Computed values

Ru3Ca2O8 (space group C2/m), (110)-oriented surface, outermost layer O, subsurface O and Ca / r²SCAN / outward displacement of the outermost O atoms relative to the slab centre -0.14 angstrom
orthorhombic PdS2, (001)-oriented surface, outermost layer S, subsurface Pd / r²SCAN+rVV10 / outward displacement of the outermost S atoms relative to the slab centre 0.02 angstrom
WO3 (space group P4/nmm), (001)-oriented surface, outermost layer a half layer of O, subsurface W / r²SCAN / outward displacement of the outermost O atoms relative to the slab centre 0.11 angstrom
double perovskite IrNd2NaO6, (010)-oriented surface, outermost layer O, subsurface O / r²SCAN / outward displacement of the outermost O atoms relative to the slab centre -0.17 angstrom
Mn7Pd9 (space group I4/mmm), (111) surface, ending in Mn7Pd9 over Mn7Pd9 / r²SCAN / outward displacement of the outermost Pd atoms relative to the slab centre -0.05 angstrom
CdO (space group F-43m), (100) surface, ending in half a plane of Cd over O / r²SCAN / outward displacement of the outermost Cd atoms relative to the slab centre -0.73 angstrom
SnGeTe2 (space group Pm), (010)-oriented surface, outermost layer a half layer of GeTe, subsurface SnTe / r²SCAN+rVV10 / outward displacement of the outermost Ge atoms relative to the slab centre -0.49 angstrom / outward displacement of the outermost Te atoms relative to the slab centre 0.05 angstrom
Re3S4Br (space group P2_1/c), (001)-oriented surface, outermost layer S, subsurface ReS2 / r²SCAN / outward displacement of the outermost S atoms relative to the slab centre 0.01 angstrom
Na2Te2O5 (space group C2/c), (001)-oriented surface, outermost layer O, subsurface Te, Na, 2 O, O, Te, Na, 2 O, Na, Te, O, 2 O, Na, Te, O and TeO / r²SCAN / outward displacement of the outermost O atoms relative to the slab centre -0.20 angstrom
Be2Ge2As3P (space group C2), (100)-oriented surface, outermost layer a half layer of As, subsurface BeGe / r²SCAN / outward displacement of the outermost As atoms relative to the slab centre 0.06 angstrom
D019 AlLa3, (10-11)-oriented surface, outermost layer 2 La, subsurface La / r²SCAN / outward displacement of the outermost La atoms relative to the slab centre -0.27 angstrom
NdSBr (space group P2_1/c), (010)-oriented surface, outermost layer S, subsurface Br / r²SCAN+rVV10 / outward displacement of the outermost S atoms relative to the slab centre -0.21 angstrom